Computed values

Calculations on Zr3CoIr2ZnAl2 [Amm2] with r²SCAN yield a mean Bader charge (Zr) of 1.63 e, a mean Bader charge (Co) of -2.26 e, a mean Bader charge (Ir) of -2.59 e, a mean Bader charge (Zn) of -0.21 e and a mean Bader charge (Al) of 1.38 e.